Task: estimate the r2SCAN+rVV10 on rescaled r2SCAN geometries result for B trapped at a vacancy of Al in ScAl in Pm-3m (B next to 8 Sc and 6 Al, including the vacancy's formation, B taken from B2H6 with release of H2, removed Al referred to the pure element) (remark: not checked against measurements).
Answer: energy of solution ΔE<sub>sol</sub> (ZPE not included) 1.76 eV and ΔE<sub>sol</sub> (with r2SCAN ZPE correction) 1.36 eV

Q: What does PBEsol on r2SCAN geometries give for a chromium dopant on a titanium site in Ti<sub>2</sub>CN in I4<sub>1</sub>/amd, No. 141 (ordered alloy) (remark: not checked against measurements)?
A: The heat of solution of chromium (references: bulk Cr and bulk Ti) is 2.62 eV.

Q: What does RPBE on r2SCAN geometries give for a gallium dopant on a tantalum site in TaSi<sub>2</sub> in P6<sub>2</sub>22, No. 180 (element-rich limits at μ<sub>i</sub> = μ<sub>i</sub>(pure element) or where a vacancy formation energy reaches zero, other compounds neglected) (remark: not checked against measurements)?
A: The dissolution energy of Ga from bulk Ga (Ta-rich) is 4.06 eV and the dissolution energy of Ga from bulk Ga (Si-rich) is 2.72 eV.

Q: What does r2SCAN give for sulfur in an interstitial position in Mo<sub>3</sub>Si in Pm-3n, No. 223 (preferred site, S with 1 Si and 4 Mo as neighbors, host Si displaced from regular lattice positions, H<sub>2</sub>S as S source and H<sub>2</sub> as by-product) (remark: not checked against measurements)?
A: The energy of solution ΔE<sub>sol</sub> (ZPE not included) is 5.88 eV and the heat of solution with zero-point correction is 5.82 eV.

Task: estimate the PBEsol on r2SCAN geometries result for a magnesium dopant on a titanium site in TiSi in Pnma, No. 62 (remark: not checked against measurements).
Answer: heat of solution of magnesium (references: bulk Mg and bulk Ti) 2.44 eV

Task: estimate the RPBE on r2SCAN geometries result for zinc in an interstitial position in Nb in Im-3m, No. 229 (remark: not checked against measurements).
Answer: solution energy of Zn relative to bulk Zn 3.02 eV

Q: What does PBEsol on r2SCAN geometries give for an excess Bi atom in non-crystalline TiB<sub>2</sub> (optimized from starting points in the largest free-volume pockets, avg. over sites) (remark: not checked against measurements; a learned potential made the glass; the glass settled further at some sites; an estimate, as the glass settled further at some sites)?
A: The solution energy relative to bulk Bi is 2.50 eV.

Task: estimate the r2SCAN+rVV10 on r2SCAN geometries result for an extra Ag atom in organosilicate glass (SiCOH) with one methyl group to three Si (charge +2, Fermi level at mid-gap, mean over cells' lowest sites) (remark: not checked against measurements; the glass is a bond-switching model).
Answer: solution energy relative to bulk Ag 5.68 eV and incorporation energy relative to an isolated Ag atom 2.51 eV

Q: What does r2SCAN give for a lithium dopant on a niobium site in Nb<sub>2</sub>N in P-31m, No. 162 (remark: not checked against measurements)?
A: The heat of solution of lithium (references: bulk Li and bulk Nb) is 1.18 eV.

Q: What does RPBE on r2SCAN geometries give for an excess Bi atom in non-crystalline W<sub>39</sub>Si<sub>23</sub>N<sub>38</sub> (optimized from starting points in the largest free-volume pockets, avg. over sites) (remark: not checked against measurements; a learned potential made the glass; an estimate, as the glass settled further at some sites; the glass settled further at some sites)?
A: The solution energy relative to bulk Bi is 2.27 eV.

Q: What does RPBE on r2SCAN geometries give for iron in an interstitial position in TaC in Fm-3m, No. 225 (remark: not checked against measurements)?
A: The solution energy of Fe relative to bulk Fe is 5.22 eV.

Q: What does HSE06 on r2SCAN geometries give for an excess Ir atom in non-crystalline Na<sub>2</sub>Si<sub>2</sub>O<sub>5</sub> (charge q = +2, E<sub>F</sub> − E<sub>VBM</sub> = E<sub>g</sub>/2, mean of the per-cell minimum-energy sites) (remark: not checked against measurements; a learned potential made the glass)?
A: The incorporation energy relative to an isolated Ir atom is -3.79 eV.

Task: estimate the RPBE on r2SCAN geometries result for an antimony dopant on a scandium site in Al<sub>3</sub>Sc in Pm-3m, No. 221 (remark: not checked against measurements).
Answer: heat of solution of antimony (references: bulk Sb and bulk Sc) 3.87 eV

Q: What does r2SCAN give for a cobalt dopant on a silicon site in NbSi<sub>2</sub> in P6<sub>2</sub>22, No. 180 (element-rich limits at μ<sub>i</sub> = μ<sub>i</sub>(pure element) or where a vacancy formation energy reaches zero, other compounds neglected) (remark: not checked against measurements)?
A: The dissolution energy of Co from bulk Co (Nb-rich) is 0.64 eV and the dissolution energy of Co from bulk Co (Si-rich) is 1.44 eV.

Task: estimate the RPBE on rescaled r2SCAN geometries result for one N atom captured by the C monovacancy in WC in P-6m2, No. 187 (N with 6 W and 2 C neighbors, including C vacancy formation, chemical potentials from gaseous N<sub>2</sub> for N and the pure element for C) (remark: not checked against measurements).
Answer: energy of solution ΔE<sub>sol</sub> (ZPE not included) -0.56 eV and ΔE<sub>sol</sub> (with r2SCAN ZPE correction) -0.54 eV

Task: estimate the r2SCAN result for one O atom captured by the Nb monovacancy in NbN in P-6m2, No. 187 (O uptake from H<sub>2</sub>O with H<sub>2</sub> evolution, at a site bordered by 2 Nb and 4 N, counting the cost of creating the vacancy by moving one Nb to its elemental phase) (remark: not checked against measurements).
Answer: energy of solution ΔE<sub>sol</sub> (ZPE not included) 5.50 eV and heat of solution with zero-point correction 5.30 eV